- an extra Br atom in amorphous Ti42Si8N50, in one cell, at the most stable site, with nearby atoms Ti 2.49, Ti 2.55, Ti 2.71, Ti 2.72, Si 2.75, N 2.78 Å away, without zero-point energy: RPBE on rescaled r²SCAN geometries (remark: not checked against measurements; the glass itself settled at a site, which makes this unsure; a most stable site has a host atom moved to another place, and a lower one may have been missed; a learned potential made the glass) incorporation energy per atom at the most stable site (Br2 gas reference) -0.30 eV